Calculated properties

- HfO₂/SiO₂ gate stack on Si₀.₇₅Ge₀.₂₅(001) biaxially strained to Si, Ge atom (bonded to 3 Si at 2.38 to 2.44 Å; 2.1 Å from the defect's centre; 3.1 Å into the Si0.75Ge0.25 from the Si0.75Ge0.25/SiO2 interface at the channel's upper face) at a Si vacancy (charge -2; 1.7 Å into the Si0.75Ge0.25 from the Si0.75Ge0.25/SiO2 interface at the channel's upper face) in a stack: r2SCAN ΔSCF on HSE06 geometries (remark: atoms' shifts narrowly missed their lab check; one small model of the interface; the alloy is an ordered stand-in; atoms move off their sites) Ge 2p binding energy shift with respect to the same atom without the defect -1.45 eV
- α-quartz GeO2 (P3121), Y on Ge's site, charge -1, atom: Ge with 4 O at 1.70 to 1.78 Å, 3.4 Å from the defect: r2SCAN ΔSCF (remark: such values missed their lab check) ΔBE(Ge 2p) vs. defect-free bulk -1.10 eV, initial-state component of the germanium 2p XPS chemical shift, referenced to the defect-free host -1.08 eV, final-state relaxation contribution to the Ge 2p BE shift from the perfect-lattice value -0.02 eV
- model of the nitrided Ge(001)–GeO₂ interface, Ge atom (bonded to 3 Ge at 2.53 to 2.64 Å; 0.0 Å from the defect's centre; 0.5 Å into the Ge from the interface) at a Ge dangling bond (backed by three Ge) (charge -1; 0.5 Å into the Ge from the interface) in a stack: PBEsol ΔSCF on HSE06 geometries (remark: atoms' shifts narrowly missed their lab check; one small model of the interface) Ge 2p binding energy minus its mean over interior atoms of the germanium without the defect -0.81 eV, initial-state component of the Ge 2p binding-energy shift, referenced to the average peak position inside the pristine germanium -0.83 eV, Ge 2p BE shift due to core-hole screening, relative to the mean line inside the Ge in the absence of the defect 0.02 eV